ordered AlP0.75As0.25 (Amm2)
functional: DFT-PBE
formation energy from the elements: -0.6 eV atom⁻¹